Task: estimate the HISS result for the (100) surface of Sr2Ni3 (space group Immm, No. 71) (8.4 Å film).
Answer: workfunction 2.61 eV

Task: estimate the r2SCAN+SOC result for neutral v_Ta in Ta2WV3C6 (space group C2/m, No. 12) (24-atom cell).
Answer: average DOS within approximately ±0.4 eV of the Fermi level 0.392 states/eV per atom

Q: What does r2SCAN give for Cs_K in KBa2O6I (space group R-3, No. 148) (1 in 4)?
A: The average bond length at the dopant site (6 nearest neighbors) is 2.912 Å and the relative variation of the volume per atom is 3.779 %.

Q: What does EAM (force field) give for TaTiMoAl8Ni (space group P3m1, No. 156) (remark: doubtful: it relaxed to a cell whose proportions differ from the given one's by over 8%)?
A: The elastic-constant Debye temperature TD is 319.8 K.

Q: What does PBEsol give for In4GaP4As (space group I-4m2) (remark: without LO-TO splitting)?
A: The highest optical phonon frequency at Γ is 334 1/cm.

Q: What does r2SCAN+rVV10 give for a neutral In vacancy (site 2 of 3) in In3Ga5P6As2 (space group R3m) (48-atom cell) (remark: doubtful)?
A: The net spin magnetisation per cell is 1 μ_B.

Task: estimate the HISS result for neutral O_i in BaAg2Al2 (space group P4/nmm, No. 129) (30-atom cell).
Answer: average DOS within approximately ±0.4 eV of the Fermi level 0.403 states/eV per atom

Q: What does DD-RSH-CAM give for BaPb2Br3I3 (space group P-6, No. 174)?
A: The calculated bandgap is 3.87 eV.

Q: What does PBEsol give for Sc2AuAl3 (space group P6_3/mmc, No. 194)?
A: The volume is 17.6 Å^3/atom.

Q: What does r2SCAN give for W_Sb in enargite-type Cu3SbS4 (1 in 4)?
A: The unit-cell edge length a is 7.541 Å, the length of lattice vector b is 6.507 Å, the unit-cell parameter c is 6.255 Å, the average bond length at the dopant site (4 nearest neighbors) is 2.248 Å and the relative variation of the volume per atom is -0.871 %.

Q: What does LDA give for SrFeSn3 (space group Fmm2, No. 42)?
A: The net magnetization is 0.20 μ_B/atom.

Q: What does vdW-DF-cx give for a neutral Cu-on-B antisite in CuB2SnO6 (space group No. 2) (30-atom supercell, elemental reference states) (remark: doubtful: it includes the strain energy of another functional's geometry)?
A: The defect formation enthalpy ΔHf is 6.99 eV.

Q: What does LDA give for a two-dimensional (2D) nanosheet of Sb6SSe3Te5 (space group Cm, No. 8) (1 layer) (remark: doubtful)?
A: The electron affinity χ is 4.73 eV.

Task: estimate the PBEsol result for the (010) surface of LaNi2Zn5 (space group Immm, No. 71) (7.2 Å film).
Answer: average DOS within approximately ±0.2 eV of the Fermi level 0.535 states/eV per atom

Q: What does r2SCAN+D3(BJ)-ATM give for HfZrSe3Te (space group C2/m, No. 12)?
A: The calculated electronic gap between occupied and empty levels is 0.146 eV.

Task: estimate the MACE-MPA-0 (machine-learned potential) result for Cd5ZnTe6 (space group P31m, No. 157).
Answer: volume 35.5 Å^3/atom